Computed values

- Pb2ZrTiO6 (Pmm2), P substituting for O (next to 2 Zr), 16.7% P: DFT-PBE (remark: doubtful) total spin moment m_s of the cell 0.231 μB, maximum spin magnetic moment on a single atom 0.067 μB
- HfZrSeS2O3, 2D form: SevenNet-0 (machine-learned potential) E_form -1.79 eV atom⁻¹